## SnS<sub>2</sub> (Fd-3m, No. 227)
hybrid DFT (HSE06) results
E<sub>f</sub>: -0.43 eV/atom
experimental value: SnS2 (berndtite, P-3m1): formation enthalpy -36.7 kcal/mol

## Pb<sub>2</sub>GeSeTe<sub>2</sub> (Imm2, No. 44)
DFT (r2SCAN) results
density: 7.315 g/cm³
mean nearest-neighbour (NN) spacing: 2.947 angstrom
a: 4.367 angstrom
b-axis lattice constant: 6.223 angstrom
unit-cell edge length c: 13.72 angstrom
avg. NN distance at the Ge site (6 neighbors): 3.049 angstrom